First-principles data

formula	space group	system	theory	remark	result
tantalum	Im-3m	Ag_Ta center	r²SCAN	-	net Bader charge of silver -1.04 e; μ(Ag) 0.0 Bohr magnetons; Ω_rel -1.4 Å3; d_min(Ag-Ta) 2.91 angstrom
lone silver atom on a free-standing one-layer 1H-MoSe2 membrane with one vacant Se column (two Se atoms missing)	-	adsorbed state, relaxed	r2SCAN+rVV10	-	Ag Bader charge 0.12 e; m_Hirshfeld(Ag) 0.02 Bohr magnetons; net spin magnetization 1 Bohr magnetons; d_min(Ag–Mo) 2.79 angstrom
zirconium nitride	Fm-3m	Ag interstitial migration	r²SCAN	-	Bader charge of Ag in the lowest-energy configuration -0.98 e; magnetic moment of Ag in the lowest-energy state 0.0 Bohr magnetons; relaxation volume in the lowest-energy state 26.9 Å3; d_min(Ag-N) in the lowest-energy configuration 2.05 angstrom; d_min(Ag-Zr) in the lowest-energy configuration 2.48 angstrom
Ag single atom + V_S(top) + V_S(bottom), nearest pair, in free-standing 1T-PtS2 monolayer	-	adsorbed state, relaxed	r2SCAN+rVV10	-	Ag Bader charge 0.31 e; m_Hirshfeld(Ag) 0.03 Bohr magnetons; net spin magnetization 1 Bohr magnetons; d_min(Ag–Pt) 2.65 angstrom
amorphous Ta2N with one added Ag atom	-	atom relaxed after insertion at the largest voids, unweighted mean over sites	r²SCAN	a learned potential made the glass	atoms-in-molecules (AIM) charge on Ag at the saddle of the easiest diffusion jump -0.52 e; Bader volume of Ag at the saddle point of the lowest-barrier hop 18.8 Å3; Ag magnetic moment at the saddle point of the easiest hop 0.0 Bohr magnetons; nearest-neighbour distance of Ag at the saddle point of the lowest-barrier hop 2.38 angstrom
diniobium nitride	P-31m	Ag interstitial migration	r²SCAN	-	Bader charge of Ag in the lowest-energy configuration -1.16 e; magnetic moment of Ag in the lowest-energy state 0.0 Bohr magnetons; relaxation volume in the lowest-energy state 22.1 Å3; d_min(Ag-Nb) in the lowest-energy configuration 2.42 angstrom
dimolybdenum nitride	I41/amd	Ag interstitial migration	r²SCAN	-	Bader charge of Ag in the lowest-energy configuration -0.54 e; magnetic moment of Ag in the lowest-energy state 0.0 Bohr magnetons; relaxation volume in the lowest-energy state 20.5 Å3; d_min(Ag-Mo) in the lowest-energy configuration 2.40 angstrom; d_min(Ag-N) in the lowest-energy configuration 2.84 angstrom